CsKAuP (space group P21/m), at 4 GPa; B3LYP; computed E_g 1.78 eV
Mg3Zn2Se5 (space group C2/m); HSE; computed E_g 1.26 eV
AlZnTi (space group #187); HSE; computed E_g 0.00 eV
GaInAsP (space group #115), ε_[001] = +0.75%, uniaxial; r²SCAN; computed E_g 0.80 eV
MgCsSbBr6 (space group #149), under 1.5 GPa pressure; HSE; computed E_g 3.67 eV
ThSrBr6 (space group #148), -1% biaxial strain parallel to (0001); GGA-PBEsol; computed E_g 4.04 eV
AlGa2PAs2 (space group #8); GW (G0W0 from r2SCAN); computed E_g 2.13 eV
Ta2AlLuO8 (space group #10), fixed ScAlTa2O8 cell; r²SCAN; computed E_g 2.91 eV